DFT results

compound & symmetry & case & theory & remark & result \\
\hline
BaSn4Te5 & I4/m & - & r2SCAN & - & net magnetic moment μ 0.00 μ_B/atom \\
LaY & Fd$\bar{3}$m, no. 227 & - & r2SCAN & - & heat of formation 0.04 eV/atom \\
NaLi$_{2}$As & P6$_{3}$/mmc, no. 194 & - & r2SCAN & - & crystal density 2.40 g/cc; energy relative to competing phases 90 meV atom⁻¹; cohesive energy 2.42 eV/atom \\
Cs$_{3}$SrCl$_{5}$ & Cm, no. 8 & - & PBEsol & - & static relative permittivity 10.2 \\
RbNi$_{2}$Se$_{3}$ & R$\bar{3}$m, no. 166 & - & r2SCAN, of the electrons alone, at long wavelengths & - & refractive index 3.532; birefringence magnitude 1.853 \\
CaHf2S4 & P2/m & - & r2SCAN & - & crystal density 5.81 g/cc; energy relative to competing phases 42 meV atom⁻¹; cohesive energy 5.73 eV/atom; total DOS at the Fermi energy 0.32 per eV per atom \\
AgInP2Se6 & R3 & - & rev-vdW-DF2 & - & heat of formation -0.20 eV/atom \\
RbGdCl$_{4}$ & P2/c, no. 13 & - & r2SCAN+rVV10 & the magnetic order is undecided & net magnetic moment μ 0.00 μ_B/atom \\
CaHI & P4/nmm & - & rev-vdW-DF2 & - & heat of formation -1.19 eV/atom \\
ZrVO$_{3}$(PO$_{4}$) & P2$_{1}$/c, no. 14 & - & r2SCAN, of the electrons alone, at long wavelengths & - & refractive index 1.696; birefringence magnitude 0.046 \\
NaBrF4 & I4/mcm & - & HSE06 & - & computed direct band gap 4.85 eV \\
NaLiBeF$_{4}$ & Pnma, no. 62 & - & HSE06 & - & computed direct band gap 9.98 eV \\
Y2PbC & P63/mmc & - & r2SCAN+rVV10 & - & flat-surface absorptance averaged over the solar spectrum 50 %; localised surface plasmon Q factor (−ε$_{1}$/ε$_{2}$) for 633 nm light 0.09; reflectivity R(λ = 633 nm) 54 %; visible light transmittance of a film 10 nm thick 37 %; reflectivity difference ΔR between polarisations at λ = 633 nm 25 points \\
ZrTiAs & I4/mmm, no. 139 & - & r2SCAN+rVV10 & - & heat of formation -1.13 eV/atom \\
alpha-barium aluminum pentafluoride & - & - & HSE06, on the structure from r2SCAN & - & HSE06 electronic dielectric constant 2.16 \\
YNiAl4 & Cmcm & - & r2SCAN & - & volume 17.0 Å3/atom \\
lithium aluminum tetrafluoride (LiAlF$_{4}$) & I$\bar{4}$, no. 82 & - & r2SCAN, of the electrons alone, at long wavelengths & - & birefringence magnitude 0.000; refractive index 1.200 \\
NaInSnO$_{4}$ & Pnma, no. 62 & temperature: 300 & Boltzmann equation in PET-MAD, on a structure that the potential relaxed and DFT didn't & - & MLIP-BTE ⟨κ$_{lat}$⟩ at 300 K 5.93 W/m-K; κ$_{L}$ along the highest-κ$_{L}$ direction (BTE, MLIP, 300 K) 10.70 W/m-K; smallest principal value of the MLIP-based BTE lattice thermal conductivity tensor at 300 K 3.13 W/m-K; max-to-min anisotropy ratio of the phonon thermal conductivity at 300 K from BTE calculations with a machine-learned force field 3.41; mean phonon thermal conductivity κ$_{ph}$ at 300 K for isotopically pure material (Boltzmann transport, machine-learned force field) 5.97 W/m-K; average phonon linewidth-to-frequency ratio at 300 K from the Boltzmann transport equation with a machine-learned interatomic potential 2.0 % \\
CsSnH$_{3}$ & R3m, no. 160 & - & r2SCAN+rVV10 & - & net magnetic moment μ 0.00 μ_B/atom \\
chalcopyrite lithium indium ditelluride & I$\bar{4}$2d, no. 122 & - & r2SCAN+rVV10 & - & conduction-band density of states effective mass 0.26 mₑ; lightest principal electron mass 0.26 mₑ; m*$_{e}$ along the heaviest axis 0.32 mₑ; CB to CB+1 separation ΔE at the CBM k-point 0.75 eV; hole density-of-states effective mass 0.87 mₑ; effective hole mass m$_{h}$* along the direction of smallest mass 0.66 mₑ \\
Mg$_{9}$Se$_{8}$I$_{2}$ & P$\bar{3}$m1, no. 164 & - & r2SCAN+rVV10 & - & volume 22.3 Å3/atom \\
YPtSi$_{3}$ & I4mm, no. 107 & - & anisotropic Eliashberg theory in r2SCAN & - & superconducting transition temperature from anisotropic Eliashberg theory with the r2SCAN functional 5.9 K \\
BaCo2GeAs & I4mm & - & r2SCAN & - & heat of formation -0.48 eV/atom \\
Pt$_{3}$CdGa$_{2}$ & P6/mmm, no. 191 & - & r2SCAN & - & ρ(300 K) 10.3 μΩ cm \\